First-principles data

CoZr2 (space group I4/mcm) / vdW-DF-cx / μ_spin(Zr): 0.00 Bohr magnetons / μ_spin(Co): 0.00 Bohr magnetons
ZrCl3 (space group P63/mcm) / optB86b-vdW / μ_spin(Zr): 0.00 Bohr magnetons